DFT results

unsupported 4-cation-layer (001) slab cleaved from ferroelectric o-HfO2 (Pca21), 1 O²⁻ relocated to the positive face from the negative face for every 52 Å², 1 by 2 surface cell, polar direction parallel to c / HSE06 on r2SCAN+rVV10 geometries (remark: not checked against measurements) / parent-crystal ΔE vs. bulk monoclinic (P21/c): 72.4 meV per cation